orthorhombic Ga5As3S3 [Pmm2] was studied in r2SCAN, where its electron mass (along a) equals 0.14 m_e, its electron mass (along c) equals 0.19 m_e and its electron mass (along b) equals 0.21 m_e. trigonal TlPbVBr6 [P312] was studied in r2SCAN+U+rVV10, where its mean electron mass equals 5.20 electron masses.